Simulation summary

Calculations on InGa2AlO6 (P1) with LDA yield an electron effective mass m* of 0.25 m0.

With WC, we obtain for AuClIRb (Cm, monoclinic) (keeping the KAuICl lattice) a theoretical bandgap energy of 3.05 eV.

With SevenNet-0 (machine-learned potential), we obtain for Ca2ZnIn3 (Cm) an atomic volume of 25.8 Å3/atom.

With TASK, we obtain for ZnMg3SeTe3 (Pmm2) a theoretical bandgap energy of 3.11 eV.

With r2SCAN+D3(BJ), we obtain for BiInO2S (P4mm) a static dielectric constant of 47.4.

With r2SCAN+rVV10, we obtain for Na2MgTiSe4 (I-4) (at 1 GPa) (remark: doubtful: it relaxed to a cell whose proportions differ from the given one's by over 8%) an atomic volume of 26.7 Å3/atom.

With PBEsol, we obtain for CdGeMn$_{2}$ (I4mm, tetragonal) a Debye temperature from elastic wave velocities of 362.0 K.

With HSE06, we obtain for Mg$_{2}$PdPtSi$_{4}$Sr$_{2}$ (C222, orthorhombic) a min. optical phonon freq. at Γ (imag. as negative) of 75.52 cm-1.